{"compound": "single germanium vacancy near the boundary between SiO₂ and (110) Si₀.₇₅Ge₀.₂₅ pseudomorphically strained to silicon", "system": "8.7 Å into Si₀.₇₅Ge₀.₂₅ from interface no. 1, site having 2 Ge and 2 Si atoms as bonding partners", "method": "HSE06 hybrid DFT", "remark": "one site in one model; this method missed its lab check", "transition level above valence band of amorphous SiO2 (-1/-2) [eV]": 4.67, "transition level below conduction band of amorphous SiO2 (-1/-2) [eV]": 2.81}
{"compound": "interstitial C near the interface of SiO2 on 4H-SiC(1-100)", "system": "0.6 Å into the amorphous SiO2 from interface 2, bonded to 1 C + 1 O at charge +2, bonded to 1 C + 2 Si at charge -2", "method": "HSE06 hybrid DFT", "remark": "one site in one model; this method missed its lab check", "transition level above valence band of amorphous SiO2 (+1/0) [eV]": 4.05, "transition level below conduction band of amorphous SiO2 (+1/0) [eV]": 3.42, "transition level above valence band of 4H-SiC (0/-1) [eV]": 2.94, "transition level below conduction band of 4H-SiC (0/-1) [eV]": 0.20, "transition level above valence band of amorphous SiO2 (0/-1) [eV]": 5.42, "transition level below conduction band of amorphous SiO2 (0/-1) [eV]": 2.05}